Compound, Symmetry, Functional, Formation energy per atom [eV/atom]
BaMgSeTe, R3m, PET-OMat-S (machine-learned potential), -1.4
GeMoCSn, Pmm2, PBEsol, 0.7